Compound, Space group, Case, Functional, Remark, Result
gaseous Ru(C2H4)(CO), -, name: carbonyl(ethylene)ruthenium, G0W0@ωB97X-D3(BJ)//ωB97X-D3(BJ), not checked against measurements; a ground state's spin is unsure, "binding energy of occupied level 1 (counted from the highest, with levels of like energy grouped) 6.9 eV; binding energy of occupied level 2 (counted from the highest, with levels of like energy grouped) 8.3 eV; binding energy of occupied level 3 (counted from the highest, with levels of like energy grouped) 8.6 eV; binding energy of occupied level 4 (counted from the highest, with levels of like energy grouped) 8.7 eV; binding energy of occupied level 5 (counted from the highest, with levels of like energy grouped) 10.4 eV; binding energy of occupied level 6 (counted from the highest, with levels of like energy grouped) 12.7 eV"
"initially bare InP(110), after adsorbing 8.2 HF per nm²", -, "removal of one surface atom as PF3(g), 1.47 nm² cell", RPBE//r²SCAN+rVV10, "not checked against measurements; a rebuilt layer, which a real surface needn't reach; an upper bound", "removal energy (at the easiest site found, with any ligands taken from the surface) 1.42 eV"
alpha-Al2O3, R-3c, "Sc on Al's site, charge +1, spin 1/2, about C1 symmetry, nucleus: Al with 6 O at 1.82 to 1.99 Å, 1.86 Å from the atom with the most spin", DD-PBE0 on HSE06 geometries, the isotropic part lacks core polarization, isotropic ²⁷Al hyperfine coupling a -26.9 MHz; axial ²⁷Al hyperfine coupling b (A∥ = a + 2b) 0.91 MHz
a-GaZnO (Ga:Zn = 1:5), -, "O atom (neighbours Zn at 1.89 Å (which has 4 O), Zn at 1.89 Å (4 O), Zn at 1.94 Å (4 O); 2.55 Å from the defect) at interstitial H (charge -1; as H on metal; nearest metals Zn at 1.6 Å, Zn at 1.7 Å, Zn at 2.4 Å, Zn at 2.4 Å and Zn at 3.0 Å)", LAK on r²SCAN geometries, such values missed their lab check; a learned potential made the glass; usually not the lowest form at this charge, quadrupole coupling C_Q of ¹⁷O 4.28 MHz; field-gradient asymmetry η 0.70
amorphous In-Ga-Zn-O (In:Ga:Zn = 1:4:1), -, "Ga atom (bonded to 5 O at 1.86 to 2.03 Å), undefected host, quenched structure no. 3", LAK on r²SCAN geometries, "such values missed their lab check; a learned potential made the glass; the sign means little, as η is near 1", quadrupole coupling C_Q of ⁷¹Ga -9.0 MHz
GaN, -, "S_N-Fe_Ga pair, charge 0, spin 2, about Cs symmetry, nucleus: Ga with 4 N at 1.91 to 1.97 Å, 3.23 Å from the atom with the most spin, mean of 2 alike", HSE06 hybrid DFT, the isotropic part lacks core polarization, principal ⁶⁹Ga hyperfine value (smallest in size) 10.0 MHz; principal ⁶⁹Ga hyperfine value (middle in size) 10.8 MHz; principal ⁶⁹Ga hyperfine value (largest in size) 12.8 MHz
inward migration of nitrogen at the stepped (211) surface of iridium, -, "9.6 nitrogen adatoms per square nanometer (7 per cell), all left on the surface but the most weakly bound, which moves from its best buried site no deeper than 2.15 Å to its best site 2.15 to 4.3 Å deep", RPBE on rescaled rev-vdW-DF2 geometries, not checked against measurements, overall barrier (without zero-point energy) 1.67 eV
HCOOH* → CHOH* + O* on Ru(10-15) at a p-cymene precoverage of 0.6 nm⁻², -, "1.69 nm² cell, cymene: p-cymene", r²SCAN+rVV10//rev-vdW-DF2, "the same calculation in rev-vdW-DF2 missed its lab check on clean surfaces' barriers; the barrier may be far too high, as the path may not begin at the reactant's lowest pose; the search may have missed a lower arrangement of the layer; any barrier to entering the layer is left out", energy of the transition state relative to the gas-phase reactant -0.64 eV
gaseous ZnH(NiPr2), -, name: (diisopropylamido)hydridozinc, G0W0@ωB97X-D3(BJ)//ωB97X-D3(BJ), -, "binding energy of occupied level 1 (counted from the highest, with levels of like energy grouped) 7.7 eV"
cubic Y2O3, Ia-3, "Zr on Y's site next to a vacancy of O, charge 0, spin 1/2, on the Y site with 6 O at a mean 2.28 Å, about C1 symmetry, nucleus: O with 1 Zr at 2.14 Å and 3 Y at 2.24 to 2.30 Å, 2.14 Å from the atom with the most spin", DD-PBE0 on HSE06 geometries, "the sign means little, as η is near 1", quadrupole coupling eQVzz/h of ¹⁷O -1.29 MHz
HfO2, Pca21, "C on O's site next to Si on Hf's site, charge +1, spin 1/2, on the O site with 4 Hf at a mean 2.18 Å, about C1 symmetry, nucleus: Hf with 6 O at 1.99 to 2.28 Å and 1 C at 2.35 Å, 2.35 Å from the atom with the most spin", PBEsol on HSE06 geometries, the electron may be partly the host's own, net spin on the atom (in its Voronoi cell) 0.002 electrons
amorphous InGaZnO4 network, -, "reaction Ga-O + H2O → Ga-OH + H-O of one molecule with one Ga-O bond, 3 typical bonds, averaged", PBE0-D3(BJ) on r²SCAN+rVV10 geometries, the same calculation in r2SCAN+rVV10 missed its lab check on reaction energies; a learned potential made the glass; the search is unsure in glasses with a metal; many such bonds gave no path; at some sites the attacked bond doesn't fully break; at some sites it includes a lasting rearrangement of the glass, "reaction energy (from the free gas and the empty glass, negative if favourable) 0.65 eV"
Al(CH3)3 adsorbed on Al/Ni-terminated NiAl(110) precovered with 1.2 iPr-dad per nm², -, "1.64 nm² cell, iPr-dad: 1,4-diisopropyl-1,4-diazabutadiene", RPBE//rev-vdW-DF2, the same calculation in rev-vdW-DF2 missed its lab check on clean surfaces; the clean surface's cell may differ in width, change in adsorption energy from the clean surface (positive if weaker) 0.42 eV
"chlorinated rutile TiO2(110), with 2.6 terminal Cl and 2.6 bridging Cl per nm²", -, "surface Ti atom (bonded to 5 O and Cl; 2.7 Å below the adsorbate-free surface's top heavy atom) beside reacted F2 (split into 2 × F (on Ti)), surface coverage 0.87 nm⁻²", r²SCAN on r²SCAN+rVV10 geometries, "other products may be lower; less sure, as electrons probably drifted into a level that the hole pulls down", "Bader charge of Ti (with the core hole, counting its charge) 2.07 e"
a-InGaO (In:Ga = 1:5), -, "O atom (bonded to 3 Ga; 2.52 Å from the defect) at an O vacancy (charge +2; the missing O was bonded to 3 Ga; nearest metals Ga at 2.0 Å, Ga at 2.0 Å, Ga at 2.3 Å, Ga at 2.8 Å and Ga at 3.0 Å)", LAK on r²SCAN geometries, such values missed their lab check; a learned potential made the glass, quadrupole coupling C_Q of ¹⁷O 5.50 MHz
VSi2, P6222, "Br trapped at a vacancy of V, Br next to 4 V and 8 Si, one Si atom moved from its own site to a site of V, including the vacancy's formation, Br taken from HBr with release of H2, removed V referred to the pure element", r2SCAN meta-GGA, not checked against measurements, solution energy (without zero-point energy) 7.92 eV; solution energy (with zero-point energy) 7.92 eV
a-InZnO (In:Zn = 2:1), -, "Zn atom (bonded to 4 O; 3.92 Å from the defect) at an O vacancy holding one H (charge -1; as H on metal; the missing O was bonded to 2 In and 1 Zn; nearest metals In at 1.4 Å, In at 2.0 Å, Zn at 3.1 Å, Zn at 3.2 Å and In at 3.7 Å)", r2SCAN meta-GGA, "such values missed their lab check; a learned potential made the glass; metals trap two of the electrons, and in HSE06 such forms are almost never as stable as charge +1; includes a lasting rearrangement of the glass", quadrupole coupling C_Q of ⁶⁷Zn -19.1 MHz; field-gradient asymmetry η 0.78
interstitially incorporated Zn in amorphous TiSi, -, "geometry-optimized from the largest cavities, site average", PBEsol on r²SCAN geometries, not checked against measurements; a learned potential made the glass, solution energy (against bulk Zn) 0.55 eV
Ge, -, "V_Ge-Ga_Ge pair, at the measured lattice, charge -2, spin 1/2, about Cs symmetry, nucleus: Ge with 4 Ge at 2.45 to 2.48 Å, 4.29 Å from the atom with the most spin, mean of 2 alike", r²SCAN on HSE06 geometries, probably depends on the cell's size; sensitive to the k-mesh, net spin on the atom (in its Voronoi cell) 0.019 electrons
the reaction Rh(EtCp)(cod)* + O* → Rh(cyclo[CCH2CH2CHCHCH2CH2CH])(EtCp)* + OH* on Rh(211) precovered with 7.9 O per nm², -, "1.78 nm² cell, cod: 1,5-cyclooctadiene", harmonic transition-state theory on r²SCAN+rVV10//rev-vdW-DF2, "the same calculation in rev-vdW-DF2 missed its lab check on clean surfaces' barriers; the layer rearranges into a higher form than its reference, and a lower one may exist; the barrier may be too high, as the path starts above the reactants' lowest state; the surface itself rearranges; the slab's lower magnetic state isn't used; may be too fast, as any rise to the separated fragments isn't counted", "log10 of the forward rate constant in s⁻¹ (200 °C, per site at unit coverages) -3.1; log10 of the forward rate constant in s⁻¹ (300 °C, per site at unit coverages) -0.3; log10 of the forward rate constant in s⁻¹ (400 °C, per site at unit coverages) 1.6"
elementary step HI* + O* → OH* + I* on Ni2Al3(10-11) with Al termination, -, -, rev-vdW-DF2, not checked against measurements, reaction energy (each species adsorbed separately) -1.45 eV
amorphous In-Ga-Zn-O (In:Ga:Zn = 1:1:4), -, "O atom (bonded to 2 In and 2 Zn; 1.67 Å from the defect) at interstitial H (charge +1; as a hydroxyl; nearest metals Zn at 2.4 Å, Zn at 2.4 Å, Zn at 2.4 Å, Zn at 2.6 Å and In at 2.7 Å)", r2SCAN meta-GGA, "not checked against measurements; a learned potential made the glass; includes a lasting rearrangement of the glass; without the cell's charged background, about 0.2 eV higher per unit of positive charge; with the core hole its sign may differ", initial-state O 1s binding-energy shift (relative to its element's mean in the defect-free film) -0.47 eV; initial-state O 1s binding-energy shift (relative to the same atom without the defect) 0.18 eV
theta-TaN(0001) terminated by Ta, -, "ordered monolayer of the phosphonic acid C10H6F17O3P (R-PO(OH)2 → RPO3H* + ½ H2, R = 1H,1H,2H,2H-perfluorodecyl), coverage 3.36 molecules nm⁻², 1 per surface cell", optB88-vdW on rev-vdW-DF2 geometries, "not checked against measurements; the uncoated surface has a lower, rebuilt form; a packing that reacted further is lower, so the layer may not last", "reaction energy per molecule (from the uncoated surface and the gas, negative if favourable) -4.05 eV"
cubic CaF2, -, "Mg_i, in the most stable geometry along its diffusion pathway", DFT (PBEsol), a rival form or path lies close; not checked against measurements, "isotropic principal value of the elastic dipole (positive if it expands the crystal) (charge +2, Fermi level at the valence band top) 8.9 eV"